{"formula": "Hf₂SnBaO₆", "sg": "Pmm2", "case": "+1.6% equibiaxial strain in (001), other strain components zero", "xc": "DFT (r2SCAN)", "mean distance to the closest neighbouring atom [angstrom]": 2.173, "shortest O–X distance (X in the first shell) [angstrom]": 2.006, "first-shell O bond distance (max.) [angstrom]": 2.168}
{"formula": "Lu₂MgO₄", "sg": "I4/mmm", "case": "keeping the MgLa₂O₄ lattice", "xc": "DFT (r2SCAN)", "mean distance to the closest neighbouring atom [angstrom]": 2.095, "⟨dNN⟩ (Lu site, 9-fold coordination) [angstrom]": 2.651}